DFT results

Q: What does r2SCAN+rVV10 give for monoclinic (P21/c) HfO2 with Er on 6.25% of the cation sites and compensating vacancies on 1.56% of the O sites (clamped to the polar phase's (001) plane at +2% biaxial strain, in its own lowest orientation, one quasi-random Hf30Er2O63 cell)?
A: The effective coordination number of Er is 6.8, the mean bond length of Er is 2.256 Å, the effective coordination number of Hf is 6.6, the mean bond length of Hf is 2.121 Å, the effective coordination number of O is 3.4 and the mean bond length of O is 2.128 Å.

Q: What does r2SCAN+rVV10 give for the antipolar Pbca phase of ZrO2 with Er substituted on 18.8% of the cation sites and 4.69% of the O sites vacant for charge compensation (σ = 0, single SQS configuration, Zr26Er6O61) (remark: the antipolar phase is strongly distorted; a more distorted form of the stress-free antipolar phase is lower)?
A: The effective coordination number of Er is 6.8, the mean bond length of Er is 2.287 Å, the effective coordination number of Zr is 6.6, the mean bond length of Zr is 2.142 Å, the effective coordination number of O is 3.4 and the mean bond length of O is 2.162 Å.